crystal  system  method  remark  defect-induced initial-state Ti 2p CLS of a single atom at 3.4 Å from the centre of the defect [eV]  defect-induced initial-state Si 2p CLS of a single atom at 3.6 Å from the centre of the defect [eV]  defect-induced initial-state Ti 2p CLS of a single atom at 3.6 Å from the centre of the defect [eV]
TiN(001)/a-HfO2/a-SiO2/TiN(001) with 1.7 nm⁻² of excess O  O vacancy (2.0 Å into the amorphous SiO2 from the electrode's outer plane; nearest its centre are Si at 1.1 Å, Ti at 1.9 Å and O at 2.2 Å) in a stack  PBEsol on r2SCAN geometries  atoms' shifts narrowly missed their lab check; one small model of the interface; the stack has a lower, rebuilt form  -0.03  -0.23  0.04